formula	case	theory	remark	shortest Al–O bond length [angstrom]	largest bond length d(Al–O) [angstrom]	Al–Cl(ads) bond length [angstrom]
bare α-Al2O3(0001)	surface Al atom (bonded to 3 O, and to Cl of the adsorbate; 0.3 Å above the adsorbate-free surface's top heavy atom) beside reacted SiMeCl3 (split into CH3Cl2Si (on Al and O) and Cl (on Al)), coverage 0.73 per nm²	r2SCAN+rVV10	other products may be lower	1.71	1.72	2.38